First-principles data

[WC] Sc3Zr (space group Pm-3m): DOS near EF (about ±0.2 eV) = 1.618 states/eV per atom
[PBEsol] tetragonal BaMnP (space group #129): DOS near EF (about ±0.2 eV) = 0.669 states/eV per atom, spin polarization near the Fermi level = -24.65 %, Hill-averaged shear modulus GH = 16.60 GPa, polycrystalline Young's modulus (Hill) = 43.16 GPa, second-order elastic constant C11 = 102.8 GPa, second-order elastic constant C12 = 39.49 GPa